Simulation summary

## ScPt2Ag [I4/mmm], Zr substituting for Sc, 1 in 8
PET-MAD-S 1.6 (machine-learned potential) results
substitutional energy: 0.18 eV

## triclinic Ge₆SSeTe₄ [P1], V_Ge⁰ (next to 1 S and 5 Te), 24-atom supercell, referenced to the pure elements
PET-OMAD-S (machine-learned potential) results
defect formation energy: 0.25 eV